Q: What does r²SCAN give for Cu₃Te₂Se in Imm2?
A: The C11 is 76.5 GPa, the C12 is 51.8 GPa, the C13 is 64.8 GPa, the C22 is 79.8 GPa, the C23 is 66.7 GPa and the C33 is 78.1 GPa.

Task: estimate the r²SCAN result for K4UO5 in P-1.
Answer: potassium 3p occupation number per atom 6.0, K 3p-band center vs. VBM (occupied states) -12.29 eV, uranium 6d occupation number per atom 1.7, U 6d-band center vs. VBM (occupied states) -2.53 eV, uranium 5f occupation number per atom 2.4 and U 5f-band center vs. VBM (occupied states) -1.43 eV

Q: What does r²SCAN give for NaBa₃Eu₃Si₆O₂₀ in Ama2?
A: The m*_h,a is 10 m0 and the m_h* along c is 44 m0.

Q: What does r²SCAN give for Na₃Ag₃P₂ in R-3m?
A: The computed band-gap energy is 0.6 eV.

Task: estimate the r²SCAN+rVV10 shifted to the HSE06 gap result for K6Br2Cl3F in C2/m.
Answer: threshold energy for direct absorption of 1 per micrometer 6.02 eV, computed onset–gap separation (E_onset − E_gap) 0.10 eV, threshold energy for direct absorption of 10 per micrometer 7.17 eV, α_dir(589 nm) 0.00 per μm and ideal PCE at 0.5 μm absorber thickness (direct transitions only) 0.0 %

Task: estimate the r²SCAN result for LaCrB₄ in Pbam (remark: metallic, and in good metals electrons carry most of the heat).
Answer: B/G 1.11, longitudinal wave velocity 8.15 km/s, v_t 5.22 km/s, average speed of sound 5.73 km/s, θ_D 767 K and amorphous limit of the lattice thermal conductivity 2.1 W/mK

Q: What does r²SCAN+rVV10 give for Sr₃Y₃MgSe₈ in R-3m?
A: The average volume per atom is 28 A^3/atom.

Task: estimate the r²SCAN+rVV10 shifted to the HSE06 gap result for (H₃O)F in Pnma.
Answer: threshold energy for direct absorption of 1 per micrometer 9.57 eV, computed onset–gap separation (E_onset − E_gap) 0.38 eV, threshold energy for direct absorption of 10 per micrometer 9.95 eV, α_dir(589 nm) 0.00 per μm and ideal PCE at 0.5 μm absorber thickness (direct transitions only) 0.0 %

Task: estimate the r²SCAN+rVV10 result for C18H28N4O8 in P-1.
Answer: computed lowest direct bandgap 5.11 eV

Task: estimate the r²SCAN result for Hf₃CuZn₁₂ in P4/mmm.
Answer: Bader partial charge averaged over Hf sites 1.36 e, Bader partial charge averaged over Cu sites -0.23 e and Bader partial charge averaged over Zn sites -0.32 e

Task: estimate the HSE06 result for Rb₂K₃O₃ in Cm.
Answer: computed band-gap energy 0.0 eV

Task: estimate the r²SCAN result for BaPd₂SnAs in I4/mmm.
Answer: ρ × λ (worst axis) 36.9 ×10⁻¹⁶ Ω m²